Computed values

| Formula | Space group | System | Theory | Density of states within about 0.4 eV of the Fermi level [states/eV per atom] |
|---|---|---|---|---|
| Sr3Ca5 | Cmmm | - | DFT (LDA) | 1.339 |
| Ta2NbB4 | P1, no. 1 | - | r2SCAN+rVV10 | 0.267 |
| NbSn5 | Pmma, no. 51 | - | vdW-DF3-opt2 | 0.491 |
| Hf2Ni3CuAl2 | P3m1 | Fe substituting for Ni (next to 3 Al, 1 Cu, 4 Hf and 3 Ni), 8.33% Fe | hybrid DFT (HSE06) | 0.381 |